DFT results

Crystal; Space group; Theory; Average volume per atom [Å3/atom]
Ti6NiSn2; P-62m; r²SCAN; 17.6
LaAg2SnGe; I4mm, tetragonal; r²SCAN; 22.8
La2Al2Sn; Cmcm, orthorhombic; r²SCAN; 28.1
Y3Pt12Sb; P4/mmm, tetragonal; r²SCAN; 17.0